According to r2SCAN, a Ca-on-Sr substitution (CaSr) in BaSrRhGe [R3m] (1/7 substitution) has a substitution energy of -0.01 eV.